DFT results

With r2SCAN+rVV10, we obtain for the reaction O-H* + Ta(NtBu)(NEt2)3 → O-Ta(NtBu)(NEt2)2* + HNEt2 (first ligand exchange) on La₂O₃ (0001) (hexagonal, hydroxylated, 10.0 OH/nm²) (1.20 nm² cell) (remark: this method missed its lab check on barriers; crowded by its periodic images) an E_a from the adsorbed state of 0.32 eV, a TS energy vs. separated reactants of -1.28 eV and a backward barrier from the adsorbed products of 0.17 eV.
Calculations on the gas-phase reaction Al(C2H5)2(hfac) → AlH(C2H5)(hfac) + C2H4 (hfac: hexafluoroacetylacetonate) with ωB97M(2)//PBE0-D3(BJ) (remark: the same calculation in ωB97M-V missed its lab check on main-group barriers) yield a one-step enthalpy of activation, 298 K of 222.1 kJ/mol.
With r2SCAN with HSE06 band edges, we obtain for S on O's site in B-Ta2O5 in C2/c (on the 4e site with 2 Ta neighbours at a mean 1.91 Å, in the growth that favours it most, with chemical potentials relative to the elements of -0.18 eV for S and -3.04 eV for O) (remark: not checked against measurements) a formation energy in the +4 charge state with the Fermi level at the valence band maximum of -6.47 eV, a formation energy in the +3 charge state with the Fermi level at the valence band maximum of -4.19 eV, a formation energy in the +2 charge state with the Fermi level at the valence band maximum of -2.76 eV, a formation energy in the +1 charge state with the Fermi level at the valence band maximum of -0.65 eV, a formation energy in the 0 charge state with the Fermi level at the valence band maximum of 1.27 eV and a formation energy with the Fermi level at midgap of 1.27 eV.
With r2SCAN ΔSCF on r2SCAN+rVV10 geometries, we obtain for a Si atom (bonded to N and 3 C) of intact adsorbed SiMe3(NMe2) on Ir(111) surface with a 1/4 ML (2×2) oxygen overlayer in fcc hollow sites (coverage 0.98 per nm²) (remark: not checked against measurements; at best metastable, as a reacted form is lower; the hole is probably overscreened in this small cell) a core-level Si 2p3/2 binding-energy shift (relative to Si bonded to N and 3 C in gaseous SiMe3(NMe2), after adding the adsorbate-free surface's work function) of 0.26 eV and a final-state (screening) part of the Si 2p3/2 shift (relative to Si bonded to N and 3 C in gaseous SiMe3(NMe2), after adding the adsorbate-free surface's work function) of -1.52 eV.
Calculations on the etch step (*N)2(*NH)SiF + H2O(g) → (*N)(*NH)SiF(OH) + *NH (H2O breaking the Si-N back bond (to *N)) on (0001)-oriented β-Si₃N₄ covered by OH and NH species at respective areal densities of 6.0 and 6.0 per nm² (1.50 nm² cell) with r2SCAN+rVV10 (remark: this method missed its lab check on barriers; a higher saddle may lie on the way; the saddle covers only a later part of the step; the saddle may be that of another motion; the surface is metastable, as it has a lower form) yield an E_a (from the adsorbed state) of 1.78 eV and an E_TS (relative to separated reactants) of 1.20 eV.
Calculations on a substitutional As impurity at the O site (As_O) in monoclinic gallia (threefold (two tetrahedral Ga neighbors) O site, charge -1, As relaxed off the site, no free-carrier scattering, 1e20 defects/cm³) with r2SCAN + T-matrix and Boltzmann transport (remark: this method missed its lab check on dopants that give free carriers) yield an average defect scattering rate of 1.5 THz phonons from mass contrast alone of 0.32 ns⁻¹, an average defect scattering rate of 2 THz phonons from mass contrast alone of 1.4 ns⁻¹, an average defect scattering rate of 3 THz phonons from mass contrast alone of 14 ns⁻¹, an average defect scattering rate of 4 THz phonons from mass contrast alone of 20 ns⁻¹ and an average defect scattering rate of 6 THz phonons from mass contrast alone of 14 ns⁻¹.
Calculations on a monoclinic (P21/c) HfO₂ supercell with 6.25 La atoms per 100 cation sites and 1.56 compensating vacancies per 100 O sites, with the dopants filling consecutive cation planes stacked along [001] of the polar phase (stress-free, Hf30La2O63 cell) with GGA-PBEsol (remark: not checked against measurements) yield an energy referenced to the polar Pca21 structure of -30.5 meV per formula unit.
Calculations on the reaction Mo(PhEt)2 → C16H19Mo* + H* (by C-H scission; Mo(PhEt)2 = bis(ethylbenzene)molybdenum) at a full inhibitor layer of butanal (bound by butanal → C4H7O* + ½ H2; 4.0 per nm²) on bare W(110) slab (1.48 nm² cell) with r2SCAN+rVV10 yield a Bader atomic charge of the W atom taking part in the reaction, at the transition state of 0.25 e, a Bader atomic charge of the C atom taking part in the reaction, at the transition state of -0.24 e and a Bader atomic charge of the H atom taking part in the reaction, at the transition state of -0.15 e.
With r2SCAN+rVV10 + harmonic transition-state theory on rescaled r2SCAN geometries and vibrations, we obtain for migration of the H interstitial in gold in Fm-3m, cubic (no tunneling) (remark: the same calculation in r2SCAN missed its lab check on activation energies) a common logarithm of the diffusion constant in m² s⁻¹ at 100 °C of -8.2, a common logarithm of the diffusion constant in m² s⁻¹ at 400 °C of -7.6, a common logarithm of the diffusion constant in m² s⁻¹ at 800 °C of -7.4, an Arrhenius activation energy E_a of diffusion at 400 °C of 0.09 eV and a log10 of the diffusion pre-exponential factor D_0 (m²/s) at 400 °C of -6.9.
Calculations on the reaction B-N + H2 → B-H + H-N of one molecule with one B-N bond in trigonally bonded (sp²) a-BN (at one 1.48 Å bond picked for a low transition state, with the attacked B bonded to 3 N, and the leaving N to 3 B at angles of 102° and 143° to the bond) with PBE0-D3(BJ) on r2SCAN+rVV10 geometries (remark: not checked against measurements; the glass is a bond-switching model) yield an initial-state energy (molecule next to the bond) referenced to the free gas and the bare glass of -0.18 eV.
Calculations on an unsupported (011) nanosheet comprising 5 cationic layers of m-Hf₀.₅Zr₀.₅O₂ (P21/c) (Hf and Zr in alternate planes, bare) with r2SCAN+rVV10 (remark: not checked against measurements; the k-mesh can miss a band edge) yield an electron affinity E_ea of the termination with the higher vacuum energy, using the bulk conduction band edge of 2.48 eV and an E_ea relative to the bulk conduction-band edge (face with the lower vacuum energy) of 2.08 eV.
Calculations on an O atom (bonded to 3 In and 1 Zn; 3.03 Å from the defect) at an O vacancy holding one H (charge +1; as H on metal; the missing O was bonded to 1 In and 3 Zn; nearest metals Zn at 1.9 Å, Zn at 2.0 Å, Zn at 2.1 Å, Zn at 2.7 Å and In at 3.0 Å) in amorphous InZnO_x (In/Zn = 1/1) with LAK on r2SCAN geometries (remark: such values missed their lab check; a learned potential made the glass; includes a lasting rearrangement of the glass) yield a ¹⁷O QCC (C_Q) of 2.68 MHz.
Calculations on Ca-substituted Ruddlesden-Popper Sr₄Ti₃O₁₀ (4 Ca on Sr sites per 2 f.u.) (lowest arrangement found, stress-free, space group Aea2) with r2SCAN+rVV10 (remark: not checked against measurements; the Ruddlesden-Popper cell can't hold tilts that may lower it) yield a CN_eff(Sr) of 11.1, a largest deviation of Sr from its ideal lattice site of 0.04 angstrom, an average Ti–ligand bond length of 1.949 angstrom, a d_min of Ti bonds of 1.906 angstrom, a CN_eff(Ti) of 5.9 and a largest deviation of Ti from its ideal lattice site of 0.20 angstrom.
With r2SCAN+rVV10, we obtain for the 10-cation-layer unsupported (110) slab of anatase TiO₂ (space group I41/amd) (bare) (remark: not checked against measurements) a surface stress f_xx (x along the 5.34 Å cell edge, tensile > 0) of -1.31 N/m, a surface stress perpendicular to the 5.34 Å cell edge (tensile positive) of 0.77 N/m and a surface shear stress magnitude along the 5.34 Å cell vector of 0.94 N/m.
Calculations on SiBr₂CH₃* dissociation into CH₃* + SiBr₂* on the silicon-terminated (210) surface of TiSi (b < c < a setting) with harmonic transition-state theory on r2SCAN+rVV10//rev-vdW-DF2 (remark: the same calculation in rev-vdW-DF2 missed its lab check on barriers) yield a log10(k_f/s⁻¹) at 200 °C of -2.8, a log10(k_f/s⁻¹) at 300 °C of 0.0, a log10(k_f/s⁻¹) at 400 °C of 1.9 and a log10(k_rev/s⁻¹) at 300 °C, per site at unit coverages of 6.7.
With r²SCAN, we obtain for an O atom (bonded to 3 In and 2 Zn; to 1 In and 2 Zn without the defect; 3.71 Å from the defect) at interstitial H (charge +1; as a hydroxyl; nearest metals Ga at 2.4 Å, Zn at 2.5 Å, Zn at 2.6 Å, In at 2.9 Å and Zn at 2.9 Å) in amorphous phase of InGaZnO₄ (270 K/ps quench) (remark: not checked against measurements; a learned potential made the glass; includes a lasting rearrangement of the glass; without the cell's charged background, about 0.2 eV higher per unit of positive charge; with the core hole its sign may differ) an initial-state ΔBE(O 1s) vs. the O mean in the defect-free film of 0.05 eV and an initial-state oxygen 1s core-electron binding energy minus that of the same atom without the defect of 0.21 eV.
With r2SCAN+rVV10, we obtain for the reaction O-H* + GaMe3 → O-GaMe2* + CH4 (first ligand exchange) on silicon (100)-(2×1) surface passivated with one OH and one H per dimer, OH groups in a line on one side of the dimer row (1.18 nm² cell) (remark: this method missed its lab check on barriers) an E_a from the adsorbed state of 0.87 eV, a TS energy vs. separated reactants of -0.03 eV and a backward barrier from the adsorbed products of 1.53 eV.
With CCSD(T)//ωB97X-D3(BJ), we obtain for the abstraction reaction WCl₅ + SiCl₃ → WCl₄ + SiCl₄ in the gas phase (remark: the same calculation in ωB97M-V missed its lab check on transition metals' reaction enthalpies; strong spin-orbit coupling is left out) a heat of reaction ΔH at 298 K of -198.5 kJ/mol.
Calculations on polar orthorhombic (Pca21) ZrO2 with Y on 6.25% of the cation sites and Nb on 6.25% of the cation sites ((001) film at 0% biaxial strain, one quasi-random Zr28Y2Nb2O64 cell, single domain, axis 1 the long one and 3 along the polarization as counted from fluorite) with r²SCAN (remark: not checked against measurements) yield an e33 piezoelectric coefficient of -1.59 C/m², an e31 piezoelectric coefficient of -2.21 C/m², an e32 piezoelectric coefficient of -2.00 C/m², an e15 piezoelectric coefficient of -0.33 C/m² and an e24 piezoelectric coefficient of 0.80 C/m².
With ωB97M-V without VV10//ωB97X-D3(BJ), we obtain for gaseous Si(iBu)Cl3 (name: trichloro(isobutyl)silane) (remark: not checked against measurements) an isotropic static electronic polarizability of 17.0 Å³.
Calculations on the gas-phase protolysis Ni(acac)2 + CH3OH → Ni(CH3O)(acac) + Hacac (Hacac: acetylacetone (enol), acac: acetylacetonate) with collision-limit rate theory on ωB97M-V//ωB97X-D3(BJ) (remark: this method missed its lab check on rates; no saddle was found, and the real rate may be far lower; a ground state's spin is unsure) yield a common logarithm of an upper bound on the second-order rate coefficient in cm³ molecule⁻¹ s⁻¹ at 100 °C in the infinite-pressure limit of -22.9, a common logarithm of an upper bound on the second-order rate coefficient in cm³ molecule⁻¹ s⁻¹ at 200 °C in the infinite-pressure limit of -19.7, a common logarithm of an upper bound on the second-order rate coefficient in cm³ molecule⁻¹ s⁻¹ at 300 °C in the infinite-pressure limit of -17.6 and a common logarithm of an upper bound on the second-order rate coefficient in cm³ molecule⁻¹ s⁻¹ at 400 °C in the infinite-pressure limit of -16.1.
Calculations on the bond-breaking step that turns adsorbed CH₃C(N)NH₂ into adsorbed CH₃C(N)NH plus hydrogen adatom on Al/Co-terminated CoAl(110) with rev-vdW-DF2 (remark: not checked against measurements) yield a reaction energy relative to isolated adsorbed species, without coadsorbate interactions of -0.33 eV.
Calculations on the band of the Si-O stretch of OH bonded to Si (mixed with the motion of the slab's own bonds; one mode per cell) at the reacting site after the step O-H* + InMe3 → O-InMe2* + CH4 on α-cristobalite SiO2(101) with 4.9 single silanols per nm² (1.6 nm² cell) with rev-vdW-DF2 (remark: the product may have lower forms) yield an average length of the bonds undergoing the stretching vibration of 1.642 angstrom.
With r2SCAN+rVV10, we obtain for a free-standing (010) slab of polar orthorhombic (Pca21) ZrO₂ with 6 cation layers (polar axis c, at +1.5% biaxial strain, bare) (remark: not checked against measurements; it may have no barrier to the lower form; only metastable) an average bond length of 2-fold coordinated surface O of 1.98 angstrom, a Bader partial charge averaged over surface oxygen atoms bridging 2 cations of -1.22 e, an average bond length of 4-fold coordinated surface O of 2.25 angstrom and a Bader partial charge averaged over surface oxygen atoms bridging 4 cations of -1.38 e.
With r²SCAN, we obtain for an O atom (bonded to 1 Ga and 2 Zn; to 1 In, 1 Ga and 2 Zn without the defect; 2.91 Å from the defect) at interstitial H (charge -1; as H on metal; nearest metals In at 1.8 Å, In at 2.0 Å, Zn at 3.0 Å, Zn at 3.0 Å and Zn at 3.2 Å) in In-Ga-Zn oxide (amorphous, 1:1:4 metal atomic ratio) (remark: not checked against measurements; a learned potential made the glass; usually not the lowest form at this charge; includes a lasting rearrangement of the glass; without the cell's charged background, about 0.2 eV higher per unit of positive charge; with the core hole its sign may differ) an initial-state ΔBE(O 1s) vs. the O mean in the defect-free film of 0.32 eV and an initial-state oxygen 1s core-electron binding energy minus that of the same atom without the defect of -0.07 eV.
With harmonic transition-state theory on RPBE//rev-vdW-DF2, we obtain for SiF₂CH₃* dissociation into SiFCH₃* and F* on the Si-terminated C49-TiSi₂(021) surface (a < c < b) a log10(k_f/s⁻¹) at 200 °C of 3.9, a log10(k_f/s⁻¹) at 300 °C of 5.4, a log10(k_f/s⁻¹) at 400 °C of 6.4 and a log10(k_rev/s⁻¹) at 300 °C, per site at unit coverages of 7.3.
With r2SCAN+rVV10, we obtain for the polar Pca2₁ phase of HfO₂ with 3.12 cat.% Be and compensating vacancies on 1.56% of O sites (stress-free, one quasi-random Hf31BeO63 cell, uniform polarization reversal with the polar and spacer layers swapping roles) (remark: not checked against measurements) a relative energy of the reversed state (initial state = 0, dopants not redistributed) of -2.0 meV per formula unit and a half the switched polarization along c of 47.7 μC cm⁻².
With rev-vdW-DF2 with spin-orbit coupling, we obtain for WSe₂ (4 ML, layer sequence AbA BcB CbC BaB) (sites lettered from the bottom, anions in capitals) (remark: not checked against measurements) a vacuum-aligned VBM at K (upper-side vacuum) of -5.085 eV, a fraction of the VBM state localized on layer 1 from the bottom of 0.00 %, a fraction of the VBM state localized on layer 2 from the bottom of 0.00 %, a fraction of the VBM state localized on layer 3 from the bottom of 1 %, a fraction of the VBM state localized on layer 4 from the bottom of 99 % and a conduction band minimum at 0.56 of the way along Γ–K relative to the top vacuum level of -4.127 eV.
With ωB97M-V//r2SCAN+rVV10, we obtain for the reaction GeH4(g) + H* → GeH3* + H2(g) (exchange with a surface group; the molecule's Ge atom gives one of its own H atoms to the leaving group, and takes the surface's) at a surface Ge atom next to Si on hydrogen-terminated Si(001)-2×1 surface (2.36 nm² cell) (remark: not checked against measurements) a reactant adsorption energy (negative if bound) of -0.27 eV, a ΔE_rxn from the separated reactants to the separated products of -0.39 eV, a pre-desorption reaction energy, from separated reactants to adsorbed products of -0.42 eV and a desorption energy of the volatile product of 0.03 eV.
Calculations on the (211) surface of scandium trialuminide in Pm-3m, cubic (outer planes as cut: AlSc/Al2/AlSc/Al2 at depths of 0.0/0.8/1.7/2.5 Å) with rev-vdW-DF2 (remark: not checked against measurements) yield a work function of 4.03 eV.
Calculations on gaseous Ge(NMe2) (name: (dimethylamido)germanium) with ωB97X-D3(BJ) yield a ZPE correction of 2.244 eV.
With HISS, we obtain for a Ga dangling bond (backed by three N) with Ge in place of the Ga near the interface of SiO2 on the polar faces of GaN (0.7 Å into the GaN from interface 1, the Ga face, (0001), of GaN against SiO2) (remark: one site in one model; a hybrid's energy for a metal is a doubtful reference; not checked against measurements) a passivation reaction energy (negative if exothermic) exchanging atoms with Ge and α-Ga (Fermi level at mid-gap of GaN) of 1.3 eV.